First-principles data

trigonal CaSWO6 (P3) | DD-r2SCANH | calculated minimum direct energy gap: 5.780 eV